DFT results

When ordered Sn0.25Si0.25Ge0.5 in R3m, #160 is calculated with PET-OMAD-S (machine-learned potential), the energy relative to the P3m1 order with 33% unlike pairs is 0.424 meV/atom.
When MgZn2O3 in P6_3mc, #186 is calculated with PBE (remark: doubtful: it includes the strain energy of another functional's geometry), the energy relative to the P3m1 order with 33% unlike pairs is 0.045 meV/atom.
We ran r2SCAN+D3(BJ) on ordered Mg0.5Zn0.5O in P3m1, #156 (P3m1 ordering, 50% unlike pairs) (remark: doubtful: it includes the strain energy of another functional's geometry) and found that its energy relative to the P3m1 order with 33% unlike pairs is -2.109 meV/atom.
We ran r2SCAN on Ga2PAs in P3m1 (P3m1 order with 17% unlike pairs) and found that its energy relative to the P3m1 order with 33% unlike pairs is -0.100 meV/atom.